Calculated properties

At the r²SCAN level, the V_N + 2F defect close to the SiO<sub>2</sub>/GaN(1-100) interface (depth in GaN = 0.5 Å, relative to interface 1) (remark: one site in one model; its depth differs with its charge; not checked against measurements) shows an energy released on binding 2 free F atoms at constant charge -1 of 10.26 eV.